compound	case	functional	remark	C_Q(¹¹⁵In) [MHz]
amorphous InGaZnO$_4$ generated with a cooling rate of 270 K/ps	In atom (bonded to 4 O; to 5 O without the defect; 1.77 Å from the defect) at an O vacancy holding one H (charge -1; as H on metal; the missing O was bonded to 1 In and 3 Zn; nearest metals In at 1.6 Å, In at 1.8 Å, Zn at 2.0 Å, Zn at 3.6 Å and In at 3.9 Å)	LAK on r²SCAN geometries	such values missed their lab check, which had only other elements; a learned potential made the glass; metals trap two of the electrons, and in HSE06 such forms are almost never as stable as charge +1; includes a lasting rearrangement of the glass	-208